Computed values

Crystal & Space group & Case & Method & Remark & E_f [eV] \\
\hline
Ca₂AsH & P4/mmm, #123 & Asᵢ⁰, 32-atom cell, from the pure elements & GGA-PBE & doubtful: it includes the strain energy of another functional's geometry & 1.7 \\
zincite (ZnO) & - & V_{O}⁰, 36-atom cell, Zn-rich & PET-OMat-S (machine-learned potential) & - & 0.9 \\
GeSi₂N₄ & I-42d, #122 & V_{N}⁰, 28-atom cell, from the pure elements & GGA-PBEsol & doubtful: it includes the strain energy of another functional's geometry & 4.3 \\
cubic RbCdF₃ & - & V_{Cd}⁰, 40-atom cell, from the pure elements & GGA-PBE & doubtful & 6.5 \\
Ba₂CuHgS₄ & P4/mmm, #123 & V_{Hg}⁰, 32-atom cell, from the pure elements & r²SCAN & - & 1.6 \\
GaAlP₂ & P-4m2, #115 & V_{P}⁰, 32-atom cell, from the pure elements & GGA-PBEsol & - & 3.8 \\
Ti₂CoNiSi₂ & Pmn2₁, #31 & Ni_{Ti}⁰ (site 2 of 2), 24-atom cell, from the pure elements & r²SCAN & doubtful: it includes the strain energy of another functional's geometry & 2.1 \\
HfZr2S6 & P-3m1 & neutral H interstitial, 36-atom cell, from the pure elements & PET-OMat-S (machine-learned potential) & - & 0.6 \\
Pt₈GeSi₃ & P2/m, #10 & V_{Pt}⁰ (next to 1 Ge, 6 Pt and 3 Si), 24-atom cell, from the pure elements & PET-OMat-S (machine-learned potential) & - & 1.4 \\
Mg₂Ti₃O₈ & P6₃mc, #186 & V_{Mg}⁰ (4-fold site), 26-atom cell, from the pure elements & MACE-MPA-0 (machine-learned potential) & - & 7.6 \\
Ru₄GeSi₃ & R3, #146 & Ru_{Ge}⁰, 32-atom cell, from the pure elements & GGA-PBEsol & - & 2.2 \\
Ga₃AlAsSb₃ & R3m, #160 & V_{Ga}⁰ (site 2 of 3), under -1.5% of biaxial strain in the (0001) plane (on the ordered crystal's own axes), 32-atom cell, from the pure elements & PET-MAD-S 1.6 (machine-learned potential) & - & 2.0 \\
tetragonal AgGaS₂ & - & Ag_{Ga}⁰, 32-atom cell, from the pure elements & revPBE & doubtful: it includes the strain energy of another functional's geometry & 2.9 \\
TiMoS₂Se₂ & P-6m2, #187 & V_{Se}⁰, 24-atom cell, from the pure elements & PBE+D3(BJ) & - & 3.1 \\
NiTe₂ & Pa-3, #205 & Ni_{Te}⁰, 24-atom cell, Te-rich & GGA-PBEsol & doubtful & 3.1 \\
LiGaTe₂ & R3m, #160 & V_{Te}⁰ (next to 1 Ga and 3 Li), 28-atom cell, from the pure elements & GGA-PBEsol & - & 0.6 \\